Calculated properties

[PBEsol] monoclinic HfSnO4 (C2/c) (remark: without LO-TO splitting): highest-frequency Γ mode without LO–TO splitting = 716 cm⁻¹
[BLYP] CrS (P63/mmc) (remark: not the ground state; doubtful; without LO-TO splitting): highest-frequency Γ mode without LO–TO splitting = 258 cm⁻¹